DFT results

amorphous SiO2 of low density, one CH4 molecule | transition-state theory on rev-vdW-DF2 on r2SCAN+rVV10 geometries (remark: not checked against measurements; the glass is a bond-switching model; uncertain by an order of magnitude or more; a real film may be far more permeable) | log10 permeability in mol/(m s Pa) at 25 °C (dilute-gas limit, median of 5 cells): -18.8 | log10 permeability in mol/(m s Pa) at 200 °C (dilute-gas limit, median of 5 cells): -17.1 | log10 permeability in mol/(m s Pa) at 400 °C (dilute-gas limit, median of 5 cells): -16.2 | log10 permeability in mol/(m s Pa) at 900 °C (dilute-gas limit, median of 5 cells): -15.0
porous organosilicate glass (SiCOH) with a CH3:Si ratio of 2:3 (Si27C18O45H54 model), one Xe atom | transition-state theory on rev-vdW-DF2 on r2SCAN+rVV10 geometries (remark: not checked against measurements; the glass is a bond-switching model; uncertain by an order of magnitude or more; a real film may be far more permeable; in some cells the gas only turns or shifts at the saddle, or one of the path's saddles is unconfirmed, so the barrier may be too low, or the top is approximate, as no saddle converged) | log10 permeability in mol/(m s Pa) at 25 °C (dilute-gas limit, median of 5 cells): -13.0 | log10 permeability in mol/(m s Pa) at 200 °C (dilute-gas limit, median of 5 cells): -13.2 | log10 permeability in mol/(m s Pa) at 400 °C (dilute-gas limit, median of 5 cells): -13.3
amorphous Ta2O5, one He atom | transition-state theory on r2SCAN on r2SCAN+rVV10 geometries (remark: not checked against measurements; a learned potential made the glass; uncertain by an order of magnitude or more; a real film may be far more permeable; in some cells the barrier is only a lower bound for its path) | log10 permeability in mol/(m s Pa) at 25 °C (dilute-gas limit, median of 5 cells): -28.6 | log10 permeability in mol/(m s Pa) at 200 °C (dilute-gas limit, median of 5 cells): -23.0 | log10 permeability in mol/(m s Pa) at 400 °C (dilute-gas limit, median of 5 cells): -20.1
Al2SiO5 in the amorphous state, one H2 molecule, at one supercell's bottleneck, ringed by 4 Al, 4 Si and 8 O atoms and centred 1.62 Å from the nearest atom of the empty host, with a closest H–O contact of 1.94 Å | transition-state theory on r2SCAN+rVV10 (remark: not checked against measurements; a learned potential made the glass; uncertain by an order of magnitude or more; a real film may be far more permeable) | log_10 of the 25 °C dilute-gas permeability through that cell, expressed in mol s⁻¹ m⁻¹ Pa⁻¹: -37.0 | log_10 of the 200 °C dilute-gas permeability through that cell, expressed in mol s⁻¹ m⁻¹ Pa⁻¹: -28.3 | log_10 of the 400 °C dilute-gas permeability through that cell, expressed in mol s⁻¹ m⁻¹ Pa⁻¹: -23.8 | log_10 of the 900 °C dilute-gas permeability through that cell, expressed in mol s⁻¹ m⁻¹ Pa⁻¹: -19.3
sp²-hybridized amorphous BN, one Ne atom | transition-state theory on r2SCAN+rVV10 (remark: not checked against measurements; the glass is a bond-switching model; uncertain by an order of magnitude or more; a real film may be far more permeable) | log10 permeability in mol/(m s Pa) at 25 °C (dilute-gas limit, median of 5 cells): -40.8 | log10 permeability in mol/(m s Pa) at 200 °C (dilute-gas limit, median of 5 cells): -30.9 | log10 permeability in mol/(m s Pa) at 400 °C (dilute-gas limit, median of 5 cells): -25.9
hydrogenated amorphous silicon nitride (SiN:H) with 20% H (modelled as Si44N62H26), one N2 molecule | transition-state theory on PBE0-D3(BJ) on r2SCAN+rVV10 geometries (remark: not checked against measurements; the glass is a bond-switching model; for the intact gas, which may also react with the glass; uncertain by an order of magnitude or more; a real film may be far more permeable) | log10 permeability in mol/(m s Pa) at 25 °C (dilute-gas limit, median of 5 cells): -64.4 | log10 permeability in mol/(m s Pa) at 200 °C (dilute-gas limit, median of 5 cells): -46.4 | log10 permeability in mol/(m s Pa) at 400 °C (dilute-gas limit, median of 5 cells): -37.2
Ga2O3 in the amorphous state, one H2 molecule | transition-state theory on PBE0-D3(BJ) on r2SCAN+rVV10 geometries (remark: not checked against measurements; a learned potential made the glass; for the intact gas, which may also react with the glass; uncertain by an order of magnitude or more; a real film may be far more permeable) | log10 permeability in mol/(m s Pa) at 25 °C (dilute-gas limit, median of 5 cells): -43.9 | log10 permeability in mol/(m s Pa) at 200 °C (dilute-gas limit, median of 5 cells): -32.7 | log10 permeability in mol/(m s Pa) at 400 °C (dilute-gas limit, median of 5 cells): -27.0
hydrogenated amorphous silicon carbonitride (SiCN:H) with 21% H (modelled as Si46N32C26H28), one H2 molecule | transition-state theory on r2SCAN+rVV10 (remark: not checked against measurements; the glass is a bond-switching model; for the intact gas, which may also react with the glass; uncertain by an order of magnitude or more; a real film may be far more permeable) | log10 permeability in mol/(m s Pa) at 25 °C (dilute-gas limit, median of 5 cells): -29.6 | log10 permeability in mol/(m s Pa) at 200 °C (dilute-gas limit, median of 5 cells): -23.6 | log10 permeability in mol/(m s Pa) at 400 °C (dilute-gas limit, median of 5 cells): -20.5
hydrogenated amorphous silicon, with 10% H (modelled as H12Si108), one H2 molecule | transition-state theory on r2SCAN+rVV10 (remark: not checked against measurements; a learned potential made the glass; for the intact gas, which may also react with the glass; uncertain by an order of magnitude or more; a real film may be far more permeable; in some cells the gas only turns or shifts at the saddle, or the barrier is only a lower bound for its path) | log10 permeability in mol/(m s Pa) at 25 °C (dilute-gas limit, median of 5 cells): -37.6 | log10 permeability in mol/(m s Pa) at 200 °C (dilute-gas limit, median of 5 cells): -28.4 | log10 permeability in mol/(m s Pa) at 400 °C (dilute-gas limit, median of 5 cells): -23.7
H-containing amorphous SiBCN (8 at.% H, simulated as Si28B24N54C8H10), one triplet O2 molecule, at the migration bottleneck of one glass model, centred 0.59 Å from the nearest atom before gas insertion, tightest contact 1.92 Å from guest O to host Si | transition-state theory on r2SCAN+rVV10 (remark: not checked against measurements; the glass is a bond-switching model; bonds of the glass change; the search can miss sites where the gas takes an electron or reacts; for the intact gas, which may also react with the glass; the gas reacts beyond the saddle; counted from a lower form of the glass; the gas is partly an ion, which semilocal DFT favours; some of the gas's spin passes to the glass; another electronic state may be lower; uncertain by an order of magnitude or more; a real film may be far more permeable) | log_10 of the 200 °C dilute-gas permeability through that cell, expressed in mol s⁻¹ m⁻¹ Pa⁻¹: -38.8 | log_10 of the 400 °C dilute-gas permeability through that cell, expressed in mol s⁻¹ m⁻¹ Pa⁻¹: -32.0
a-C:H with 36 at.% H (modeled as C96H54), one H2O molecule | transition-state theory on r2SCAN on r2SCAN+rVV10 geometries (remark: not checked against measurements; the glass is a bond-switching model; for the intact gas, which may also react with the glass; uncertain by an order of magnitude or more; a real film may be far more permeable) | log10 permeability in mol/(m s Pa) at 200 °C (dilute-gas limit, median of 5 cells): -28.4 | log10 permeability in mol/(m s Pa) at 400 °C (dilute-gas limit, median of 5 cells): -24.3
InGaZnO4 in the amorphous state, one H2 molecule, bottleneck ring of one model cell (2 Ga, 1 In, 1 Zn, 4 O), center-to-nearest-atom distance 1.75 Å in the undisturbed glass, minimum contact distance 1.88 Å (H···O) | transition-state theory on r2SCAN+rVV10 (remark: not checked against measurements; a learned potential made the glass; for the intact gas, which may also react with the glass; a lower path may be missing; uncertain by an order of magnitude or more; a real film may be far more permeable) | log_10 of the 25 °C dilute-gas permeability through that cell, expressed in mol s⁻¹ m⁻¹ Pa⁻¹: -45.9 | log_10 of the 200 °C dilute-gas permeability through that cell, expressed in mol s⁻¹ m⁻¹ Pa⁻¹: -34.0 | log_10 of the 400 °C dilute-gas permeability through that cell, expressed in mol s⁻¹ m⁻¹ Pa⁻¹: -28.0
non-crystalline SiO2 with 1 mol of OH per 6 mol of Si (simulation cell Si36O75H6), one CO2 molecule, at the migration bottleneck of one glass model, centred 0.7 Å from the nearest atom before gas insertion, tightest contact 1.97 Å from guest O to host H | transition-state theory on r2SCAN+rVV10 (remark: not checked against measurements; the glass is a bond-switching model; a lower path may be missing; uncertain by an order of magnitude or more; a real film may be far more permeable) | log_10 of the 200 °C dilute-gas permeability through that cell, expressed in mol s⁻¹ m⁻¹ Pa⁻¹: -20.9 | log_10 of the 400 °C dilute-gas permeability through that cell, expressed in mol s⁻¹ m⁻¹ Pa⁻¹: -19.2
Si2N2O in the amorphous state, one H2O molecule | transition-state theory on r2SCAN+rVV10 (remark: not checked against measurements; a learned potential made the glass; for the intact gas, which may also react with the glass; uncertain by an order of magnitude or more; a real film may be far more permeable; in some cells the gas reacts beyond the saddle) | log10 permeability in mol/(m s Pa) at 200 °C (dilute-gas limit, median of 5 cells): -46.1 | log10 permeability in mol/(m s Pa) at 400 °C (dilute-gas limit, median of 5 cells): -37.3 | log10 permeability in mol/(m s Pa) at 900 °C (dilute-gas limit, median of 5 cells): -28.3
organosilicate glass (SiCOH) with 25% of the bridging O atoms replaced by CH2 (Si32C16O48H32 supercell), one Ne atom | transition-state theory on r2SCAN on r2SCAN+rVV10 geometries (remark: not checked against measurements; the glass is a bond-switching model; uncertain by an order of magnitude or more; a real film may be far more permeable) | log10 permeability in mol/(m s Pa) at 25 °C (dilute-gas limit, median of 5 cells): -18.1 | log10 permeability in mol/(m s Pa) at 200 °C (dilute-gas limit, median of 5 cells): -16.3 | log10 permeability in mol/(m s Pa) at 400 °C (dilute-gas limit, median of 5 cells): -15.4
hydrogen-free a-SiOC containing 9 at.% carbon (Si42C10O64 cell), one Kr atom | transition-state theory on PBE0-D3(BJ) on r2SCAN+rVV10 geometries (remark: not checked against measurements; the glass is a bond-switching model; uncertain by an order of magnitude or more; a real film may be far more permeable) | log10 permeability in mol/(m s Pa) at 200 °C (dilute-gas limit, median of 5 cells): -28.4 | log10 permeability in mol/(m s Pa) at 400 °C (dilute-gas limit, median of 5 cells): -24.2 | log10 permeability in mol/(m s Pa) at 900 °C (dilute-gas limit, median of 5 cells): -19.9